Computed values

| formula | symmetry | theory | result |
|---|---|---|---|
| Sr2SbSnBi | P2_1/m | PET-MAD-S 1.6 (machine-learned potential) | Voigt–Reuss–Hill shear modulus 12.84 GPa; Hill Young's modulus EH 33.40 GPa; Poisson's ratio (Hill) 0.300; longitudinal wave speed cL in a polycrystal 2.850 km s⁻¹; vt (polycrystal) 1.523 km s⁻¹; θD from the mean sound velocity 151.4 K |
| HgMg3Se3Te | P3m1 | PET-OMat-S (machine-learned potential) | Voigt–Reuss–Hill shear modulus 13.53 GPa; Hill Young's modulus EH 36.54 GPa; second-order elastic constant C11 61.64 GPa; second-order elastic constant C12 32.86 GPa; second-order elastic constant C13 30.52 GPa; second-order elastic constant C33 55.08 GPa |
| PtPd2In | P4/mmm | PET-MAD-S 1.6 (machine-learned potential) | Voigt–Reuss–Hill shear modulus 50.68 GPa; Hill Young's modulus EH 136.1 GPa; second-order elastic constant C11 186.7 GPa; second-order elastic constant C12 137.2 GPa; second-order elastic constant C13 112.9 GPa; second-order elastic constant C33 200.5 GPa |
| KNa2Au3P2 | R-3m | PET-MAD-S 1.6 (machine-learned potential) | Voigt–Reuss–Hill shear modulus 9.94 GPa; Hill Young's modulus EH 27.07 GPa; second-order elastic constant C11 39.41 GPa; second-order elastic constant C12 27.74 GPa; second-order elastic constant C13 24.45 GPa; second-order elastic constant C33 66.29 GPa |